beryllium oxide (BeO) (No. 136)
functional: DFT (r2SCAN)
calculated largest gap near EF: 8.051 eV
calculated E_LUMO − E_HOMO: 8.051 eV
expt.: BeO (P63mc): band gap 10.59 eV (ground-state structure, not zinc-blende; at Γ)

Cd3ZnSe2Te2 (No. 25), neutral missing Te atom (next to 2 Cd and 2 Zn), periodic cell with 32 atoms
functional: DD-RSH-CAM
calculated largest gap near EF: 1.780 eV
calculated E_LUMO − E_HOMO: 1.780 eV